| Formula | System | Theory | Remark | Result |
|---|---|---|---|---|
| methylated a-SiO<sub>2</sub> (SiOCH model) with 2.8 Si-CH<sub>3</sub> and 1.4 OH per nm² | reaction Si(OH)(OtBu)3 → C12H27O4Si* + H* (by O-H scission, opening one of the surface's Si-O bonds; Si(OH)(OtBu)3 = tris(tert-butoxy)(hydroxy)silane), 1.45 nm² cell, gas at 10 Pa | transition-state theory on HSE06-D3(BJ)//r2SCAN+rVV10 | r2SCAN+rVV10 missed its lab check on sticking probabilities; a lower path may exist; one patch of a glass that a learned potential made; the slab may have a lower form; with estimated vibrations | lg(k/s⁻¹) for the reaction starting from the adsorbed state, 250 °C -2.3 |
| clean Pt(111) surface | reaction BuSH → C4H9S* + H* (by C-H scission; BuSH = butanethiol), 1.07 nm² cell, gas at 10 Pa | transition-state theory on rev-vdW-DF2//r2SCAN+rVV10 | this method missed its lab check on sticking probabilities; its electronic state is in doubt; with estimated vibrations | lg(k/s⁻¹) for the reaction starting from the adsorbed state, 250 °C 4.7 |
| non-crystalline TiO<sub>2</sub> with 4.1 surface OH groups per square nanometer | reaction O-[C6H11]* + MoCl5 → O-MoCl4* + [C6H11]Cl at a full inhibitor layer of 3-hexyne (bound by hexyne + H* → C6H11*; 2.7 per nm²), 1.46 nm² cell, gas at 10 Pa | transition-state theory on optB88-vdW//r2SCAN+rVV10 | not checked against measurements; an unconfirmed saddle; one patch of a glass that a learned potential made; with estimated vibrations | lg(k/s⁻¹) for the reaction starting from the adsorbed state, 400 °C 3.5 |
| Si0.5Ge0.5(100)-(2×1), with one H on each dimer atom | reaction Si-H* + Ru(tmm)(CO)3 → Si-Ru(CO)3(tmm·H)* (Ru(tmm)(CO)3 = tricarbonyl(trimethylenemethane)ruthenium), 1.22 nm² cell, gas at 10 Pa | transition-state theory on rev-vdW-DF2//r2SCAN+rVV10 | this method missed its lab check on sticking probabilities; from a constrained structure, not a true saddle; one random arrangement of the alloy; with estimated vibrations | lg(k/s⁻¹) for the reaction starting from the adsorbed state, 250 °C -4.1 |
| H-capped silicon (100)-(2×1) surface, one H on each atom of the dimers | reaction Si-H* + SiH4 → Si-SiH3* + H2, 1.18 nm² cell, gas at 10 Pa | transition-state theory on HSE06-D3(BJ)//r2SCAN+rVV10 | r2SCAN+rVV10 missed its lab check on sticking probabilities; with estimated vibrations | lg(k/s⁻¹) for the reaction starting from the adsorbed state, 250 °C -11.5 |
| a-Si<sub>3</sub>N<sub>4</sub> with 4.3 NH<sub>2</sub>/nm² and 4.3 NH/nm² | reaction N-H* + Ru(tmm)(CO)3 → N-Ru(CO)3(tmm·H)* (Ru(tmm)(CO)3 = tricarbonyl(trimethylenemethane)ruthenium) at a full inhibitor layer of pivalic acid (bound by tBuCOOH + NH2* → C5H9O2* + NH3; 3.4 per nm²), less one molecule per cell,, 1.16 nm² cell, gas at 10 Pa | transition-state theory on optB88-vdW//r2SCAN+rVV10 | not checked against measurements; from a constrained structure, not a true saddle; its edge-sharing tetrahedra may be unusually reactive; one patch of a glass that a learned potential made; the slab has a lower form; with estimated vibrations | lg(k/s⁻¹) for the reaction starting from the adsorbed state, 250 °C -8.6 |
| clean Ta(110) surface | reaction BuSH → SH* + C4H9* (BuSH = butanethiol), 1.23 nm² cell, gas at 10 Pa | transition-state theory on rev-vdW-DF2//r2SCAN+rVV10 | this method missed its lab check on sticking probabilities; a lower path may exist; with estimated vibrations | lg(k/s⁻¹) for the reaction starting from the adsorbed state, 250 °C 6.9 |
| clean Ru(0001) surface | reaction AlMe2(OiPr) → AlMe(OiPr)* + Me* (AlMe2(OiPr) = isopropoxodimethylaluminium) at a full inhibitor layer of acetic acid (bound by AcOH → C2H3O2* + ½ H2; 7.6 per nm²), less one molecule per cell,, 1.57 nm² cell, gas at 10 Pa | transition-state theory on rev-vdW-DF2//r2SCAN+rVV10 | not checked against measurements; from a constrained structure, not a true saddle; with estimated vibrations | lg(k/s⁻¹) for the reaction starting from the adsorbed state, 250 °C 4.4 |
| non-crystalline Al<sub>2</sub>O<sub>3</sub> with 7.2 surface OH groups per square nanometer | reaction AlMe3 → AlMe2* + Me* (AlMe3 = trimethylaluminium) at a full inhibitor layer of bis(dimethylamino)dimethylsilane (bound by SiMe2(NMe2)2 + H* → SiC4H12N* + C2H7N; 1.8 per nm²), less one molecule per cell,, 1.11 nm² cell, gas at 10 Pa | transition-state theory on HSE06-D3(BJ)//r2SCAN+rVV10 | not checked against measurements; one patch of a glass that a learned potential made; the slab has a lower form; with estimated vibrations | lg(k/s⁻¹) for the reaction starting from the adsorbed state, 250 °C 8.8 |
| monoclinic HfO<sub>2</sub>(001) after amination to coverages of 3.8 nm⁻² bridging NH<sub>2</sub> and 3.8 nm⁻² bridging OH | reaction aniline → NHPh* + H* (by N-H scission), 1.06 nm² cell, gas at 10 Pa | transition-state theory on HSE06-D3(BJ)//r2SCAN+rVV10 | r2SCAN+rVV10 missed its lab check on sticking probabilities; the slab has a lower form; with estimated vibrations | lg(k/s⁻¹) for the reaction starting from the adsorbed state, 250 °C 5.8 |
| clean W(110) surface | reaction HfCp(OMe)3 → Hf(C5H5)(OMe)2* + OMe* (HfCp(OMe)3 = (cyclopentadienyl)trimethoxohafnium) at a full inhibitor layer of acetic acid (bound by AcOH → C2H3O2* + ½ H2; 7.4 per nm²), 1.48 nm² cell, gas at 10 Pa | transition-state theory on optB88-vdW//r2SCAN+rVV10 | not checked against measurements; from a constrained structure, not a true saddle; with estimated vibrations | lg(k/s⁻¹) for the reaction starting from the adsorbed state, 250 °C -59.5 |
| TiN(100) (clean surface) | reaction [C6H6N]* + WF6 → F* + [C6H6N]WF5 at a full inhibitor layer of aniline (bound by aniline → C6H6N* + ½ H2; 4.5 per nm²), 1.78 nm² cell, gas at 10 Pa | transition-state theory on optB88-vdW//r2SCAN+rVV10 | not checked against measurements; from a constrained structure, not a true saddle; other bonds change too; the top may be a constrained point on the way into the layer; with estimated vibrations | lg(k/s⁻¹) for the reaction starting from the adsorbed state, 400 °C -1.4 |
| model native oxide of Mo: a-MoO<sub>3</sub>, 4.1 OH nm⁻² | reaction O-H* + RuO4 → O* and (RuO4·H)*, 1.46 nm² cell, gas at 10 Pa | transition-state theory on ωB97M-V//r2SCAN+rVV10 | r2SCAN+rVV10 missed its lab check on sticking probabilities; a lower path may exist; one patch of a glass that a learned potential made; with estimated vibrations | lg(k/s⁻¹) for the reaction starting from the adsorbed state, 250 °C 0.7 |
| bare Cu(111) | reaction HfCp2Cl2 → Hf(C5H5)2Cl* + Cl* (HfCp2Cl2 = dichlorobis(cyclopentadienyl)hafnium) at a full inhibitor layer of acetic acid (bound by AcOH → C2H3O2* + ½ H2; 6.7 per nm²), less one molecule per cell,, 1.48 nm² cell, gas at 10 Pa | transition-state theory on optB88-vdW//r2SCAN+rVV10 | not checked against measurements; the inhibitors move aside, over an unknown barrier; with estimated vibrations | lg(k/s⁻¹) for the reaction starting from the adsorbed state, 250 °C -3.6 |
| clean Ir(111) surface | reaction BuSH → C4H9S* + H* (by C-H scission; BuSH = butanethiol), 1.02 nm² cell, gas at 10 Pa | transition-state theory on rev-vdW-DF2//r2SCAN+rVV10 | this method missed its lab check on sticking probabilities; with estimated vibrations | lg(k/s⁻¹) for the reaction starting from the adsorbed state, 250 °C 6.7 |
| clean Mo(110) surface | reaction Ru(tmm)(CO)3 → C7H5O3Ru* + H* (by C-H scission; Ru(tmm)(CO)3 = tricarbonyl(trimethylenemethane)ruthenium) at a full inhibitor layer of aniline (bound by aniline → C6H6N* + ½ H2; 2.6 per nm²), 1.54 nm² cell, gas at 10 Pa | transition-state theory on rev-vdW-DF2//r2SCAN+rVV10 | not checked against measurements; the inhibitors move aside, over an unknown barrier; with estimated vibrations | lg(k/s⁻¹) for the reaction starting from the adsorbed state, 250 °C -11.5 |
| amorphous Si2N2O with 1.7 NH2, 3.4 OH and 3.4 NH per nm² | reaction O-H* + PH2(tBu) → O-PH(tBu)* + H2 (PH2(tBu) = (tert-butyl)phosphine), 1.18 nm² cell, gas at 10 Pa | transition-state theory on rev-vdW-DF2//r2SCAN+rVV10 | this method missed its lab check on sticking probabilities; its edge-sharing tetrahedra may be unusually reactive; one patch of a glass that a learned potential made; the slab has a lower form; with estimated vibrations | lg(k/s⁻¹) for the reaction starting from the adsorbed state, 250 °C -10.7 |